Calculated properties

## MAX-phase Ti2GaC, uniaxial strain ε = -1.2% along [0001]
r²SCAN results
mean transverse strain: 0.217 %

## H-phase Ti2AlN, uniaxial strain ε = -0.8% along [0001]
r²SCAN results
mean transverse strain: 0.182 %

## VPt3Se6Te2 [P3m1], +2% uniaxial strain along [11-20]
r²SCAN+D3(BJ) results
mean transverse strain: -0.859 %

## SrCaTe4 [P4/nbm], uniaxial strain ε = -0.8% along [110]
HSE results
mean transverse strain: 0.111 %

## 1T-NbS2, uniaxial strain ε = +2% along [11-20]
r²SCAN+D3(BJ) results
mean transverse strain: -0.392 %

## Cr3Mo3Si2 [R-3], uniaxial strain ε = -1% along [1-100]
r²SCAN results
mean transverse strain: 0.287 %

## SnMg2F6 [P-62m], uniaxial strain ε = +0.5% along [0001]
GGA-PBEsol results
mean transverse strain: -0.125 %

## MgHg5SeTe5 [P3m1], uniaxial strain ε = -1.5% along [1-100]
r²SCAN results
mean transverse strain: 0.538 %